Within r2SCAN on r2SCAN+rVV10 geometries, a surface Ru atom (bonded to H and 9 Ru; 1.2 Å below the adsorbate-free surface's top heavy atom) beside intact adsorbed NEt3 on Ru(0001)-(2×2) with 0.25 ML of O in hcp sites (θ = 0.99 nm⁻²) is found to have an initial-state Bader charge of Ru (no core hole) of -0.01 e and a q_Bader(Ru) with the core hole (hole charge included) of -0.29 e.